HSE06 on r²SCAN geometries gives 4H-SiC (P63mc) with As on 2.78% of the Si sites (1.3×10²¹ cm⁻³) (periodic array of neutral dopants, site beside 4 C (quasi-cubic), at the undoped r2SCAN lattice, site symmetry 3m, no spin-orbit coupling) (remark: not checked against measurements; another form is close in energy, and other methods may prefer it) a M_rms·V_cell for dopant scattering of electrons (q = 0.79 Å⁻¹, states 0.40 eV from Ec) of 21 eV Å³.

TASK on r²SCAN geometries gives 3C-SiC (space group F-43m) doped with 1.5×10²¹ cm⁻³ As occupying 3.12% of the C sites (non-SOC calculation, ordered array of neutral impurities, host at its undoped r2SCAN lattice constants) (remark: not checked against measurements) a M_rms·V_cell for dopant scattering of electrons (q = 1.44 Å⁻¹, states 0.00 eV from Ec) of 110 eV Å³.

TASK on r²SCAN geometries predicts that 4H-SiC (P63mc) with Sn on 2.08% of the C sites (1.0×10²¹ cm⁻³) (periodic array of neutral dopants, site beside 4 Si (hexagonal), at the undoped r2SCAN lattice, site symmetry 3m, no spin-orbit coupling) (remark: not checked against measurements; another form is close in energy, and other methods may prefer it) has a M_rms·V_cell for dopant scattering of electrons (q = 1.18 Å⁻¹, states 0.00 eV from Ec) of 68 eV Å³.

HSE06 on r²SCAN geometries predicts that β-Ga₂O₃:Si (C2/m) with [Si] = 1.6×10²¹ cm⁻³ (4.17% of the Ga sites) (neutral dopant in a periodic supercell, site coordinated by 4 O, undoped r2SCAN lattice parameters, Cs site symmetry, without SOC) (remark: not checked against measurements) has a M_rms·V_cell for dopant scattering of electrons (q = 0.67 Å⁻¹, states 1.21 eV from Ec) of 39 eV Å³.

LAK on r²SCAN geometries predicts that GaAs (F-43m) with Te replacing 1.56% of the As atoms (3.4×10²⁰ cm⁻³) (non-SOC calculation, ordered array of neutral impurities, host at its undoped r2SCAN lattice constants) (remark: not checked against measurements) has a M_rms·V_cell for dopant scattering of electrons (q = 0.96 Å⁻¹, states 0.43 eV from Ec) of 32 eV Å³.

TASK on r²SCAN geometries gives InGaZnO4 (R3m) with Al on 25% of the In sites (3.1×10²¹ cm⁻³) (crystal with Ga and Zn in separate layers, periodic array of neutral dopants, at the undoped r2SCAN lattice, no spin-orbit coupling) (remark: not checked against measurements) a M_rms·V_cell for dopant scattering of electrons (q = 1.12 Å⁻¹, states 2.69 eV from Ec) of 25 eV Å³.

TASK on r²SCAN geometries predicts that Si (Fd-3m) with As on 3.12% of the Si sites (1.5×10²¹ cm⁻³) (periodic array of neutral dopants, at the undoped r2SCAN lattice, no spin-orbit coupling) (remark: not checked against measurements) has a M_rms·V_cell for dopant scattering of electrons (q = 1.15 Å⁻¹, states 0.13 eV from Ec) of 44 eV Å³.

LAK on r²SCAN geometries predicts that Si (Fd-3m) with Pb on 3.12% of the Si sites (1.5×10²¹ cm⁻³) (periodic array of neutral dopants, at the undoped r2SCAN lattice, no spin-orbit coupling) (remark: not checked against measurements) has a M_rms·V_cell for dopant scattering of electrons (q = 1.15 Å⁻¹, states 0.13 eV from Ec) of 33 eV Å³.